Calculated properties

Within rev-vdW-DF2, the reaction Zn(C2H5)2* → Zn(C2H5)* + C2H5* on Ru(0001) precovered with 11.8 F per nm² (1.02 nm² cell) (remark: this method missed its lab check on clean surfaces' barriers; only an estimate, as no saddle converged; a reactant or product has no intact minimum) is found to have an energy of the transition state relative to the gas-phase reactant of -1.86 eV.

Within r²SCAN+rVV10//rev-vdW-DF2, the reaction Ir(C2H4)2(acac)* → Ir(C2H4)2* + acac* on Ir(111) precovered with 11.2 Al per nm² (1.61 nm² cell, acac: acetylacetonate) (remark: the same calculation in rev-vdW-DF2 missed its lab check on clean surfaces' barriers; the surface itself rearranges; the search may have missed a lower arrangement of the layer; DFT didn't follow the whole path) is found to have an energy of the transition state relative to the gas-phase reactant of -3.93 eV.

Within rev-vdW-DF2, the reaction MoCl5* → MoCl4* + Cl* on Mo(321) precovered with 16.2 B per nm² (1.11 nm² cell) (remark: this method missed its lab check on clean surfaces' barriers; the search may have missed a lower arrangement of the layer) is found to have an energy of the transition state relative to the gas-phase reactant of -4.04 eV.

Within RPBE//rev-vdW-DF2, the reaction Ti(CH3)2Cp2* → Ti(CH3)Cp2* + CH3* on Si-terminated C54-TiSi2(111) precovered with 17.6 Ti per nm² (periodic surface cell of 1.82 square nanometres) (remark: the program warned about an electronic state; a lower path, on which other bonds change too, may exist; only an estimate, as no saddle converged) is found to have an energy of the transition state relative to the gas-phase reactant of -0.39 eV.

the dissociation of adsorbed HCOOH into adsorbed COOH and H on Rh(211) at an EtCp precoverage of 1.7 nm⁻² (periodic surface cell of 1.78 square nanometres) was studied in RPBE//rev-vdW-DF2 (remark: any barrier to entering the layer is left out), where its energy of the transition state relative to the gas-phase reactant equals -0.06 eV.

the reaction SiH3N(CH3)2* → SiH2N(CH3)2* + H* on Si-terminated CoSi2(111) precovered with 4.0 (Cp) per nm² (1.49 nm² cell) was studied in RPBE//rev-vdW-DF2 (remark: the layer has a lower arrangement that the search missed; the saddle has no imaginary mode on a rigid slab; the layer rearranges into a higher form than its reference, and a lower one may exist), where its energy of the transition state relative to the gas-phase reactant equals 2.25 eV.

Within optB88-vdW//rev-vdW-DF2, the reaction MoF6* → MoF5* + F* on Si-terminated tetragonal MoSi2(112) precovered with 6.5 Cl per nm² (1.24 nm² cell) (remark: the same calculation in rev-vdW-DF2 missed its lab check on clean surfaces' barriers; the surface itself rearranges; the layer rearranges into a higher form than its reference, and a lower one may exist; may include a further rebuilding of the surface; any barrier to entering the layer is left out) is found to have an energy of the transition state relative to the gas-phase reactant of -0.98 eV.

SiH₂I₂* → SiHI₂* + H* on Cl-precovered Ni/Si-terminated NiSi(111) (6.9 Cl/nm²) (periodic surface cell of 1.16 square nanometres) was studied in optB88-vdW//rev-vdW-DF2 (remark: the same calculation in rev-vdW-DF2 missed its lab check on clean surfaces' barriers), where its energy of the transition state relative to the gas-phase reactant equals 0.36 eV.